We ran SevenNet-l3i5 (machine-learned potential) on ZnBe3S2Se2 [R3m, No. 160] and found that its average volume per atom is 17 Å³/atom.